Simulation summary

## rhombohedral F₂HNa [R-3m, No. 166]
PBEsol results
formation enthalpy: -2.29 eV atom⁻¹
experiment: formation enthalpy -216.6 kcal/mol (298 K)

## hexagonal ScTe (scandium monotelluride) [P6₃/mmc, No. 194], +0.75% isotropic strain within the (10-10) plane
HISS results
remark: doubtful: the k-mesh, or the interpolation on it, may be too coarse
electronic density of states near the Fermi level (within about 0.2 eV): 0.442 states/eV per atom

## monoclinic Mg₂Mn₂S₃Te [Cm, No. 8], up-up-down spin configuration
PBEsol results
maximum site-projected spin moment: 4.208 μ_B
energy relative to the ferromagnetically initialized state: -184.8 meV per Mn atom

## La2Pd3ZnSb4 [P-4m2]
PBEsol+DMFT results
largest persistent d-electron local moment in the paramagnet: 0.019 μ_B
largest instantaneous d-shell magnetic moment: 0.690 μ_B
quasiparticle mass renormalisation: 1.007

## tetragonal CdPbRb₂Te₄ [P4/nbm, No. 125]
r2SCAN results
density ρ: 5.515 g/cm³
mean NN distance: 3.110 Å
lattice parameter along the a axis: 8.933 Å
c-axis length: 7.554 Å

## tetragonal N₂OTaY [P4mm, No. 99]
WC results
remark: doubtful: it relaxed to a cell whose proportions differ from the given one's by over 8%
effective mass of electrons: 0.21 m_e

## RuCuAl2 [Imm2]
MACE-MPA-0 (machine-learned potential) results
shear modulus (VRH average): 54.30 GPa
E_VRH: 143.4 GPa
Hill-averaged Poisson ratio: 0.321
polycrystalline longitudinal elastic wave velocity vl: 5.566 km/s
transverse wave speed cT in a polycrystalline solid: 2.860 km/s
Debye temperature (elastic): 398.9 K

## trigonal Al₃N₂Sc₉ [P-3m1, No. 164], 16 GPa
LDA results
calculated bandgap energy: 0.00 eV